First-principles data

Ag3Ca3P2Sb (space group P-6, hexagonal) was studied in PET-OMat-S (machine-learned potential), where its Hill-averaged shear modulus GH equals 32.74 GPa, its polycrystalline Young's modulus (Hill) equals 82.67 GPa, its elastic stiffness constant C11 equals 100.8 GPa, its elastic stiffness constant C12 equals 38.94 GPa, its elastic stiffness constant C13 equals 35.80 GPa and its elastic stiffness constant C33 equals 100.1 GPa.

Within PBE+D3(BJ), MoSSe (space group P-6m2, hexagonal) is found to have an atomic volume of 18.4 Å³/atom.